At the optB88-vdW//rev-vdW-DF2 level, the elementary step CH3NC(CH3)(O)NCH3* + * → CH3NC(CH3)O* + CH3N* on Ru(0001) (remark: the same calculation in rev-vdW-DF2 missed its lab check) shows a forward activation barrier from the adsorbed reactant of 0.29 eV.
According to optB88-vdW//rev-vdW-DF2, the reaction MoOI* → MoI* + O* on Mo(321) (remark: the same calculation in rev-vdW-DF2 missed its lab check) has a forward activation barrier from the adsorbed reactant of 0.64 eV.